Simulation summary

ordered Hf₀.₅Zr₀.₅O₂ (space group Pc), nearest-neighbor W_Hf–Ga_Hf pair, polar orthorhombic phase, Hf and Zr in alternate (001) planes, charge -2, spin 3/2, about C1 symmetry, nucleus: Zr with 7 O at 2.04 to 2.25 Å, 3.43 Å from the atom with the most spin; DD-PBE0 on HSE06 geometries (remark: hardly checked against measurements for such a metal; the isotropic part lacks core polarization); b(⁹¹Zr) (axial hf coupling, A∥ = a + 2b) 0.28 MHz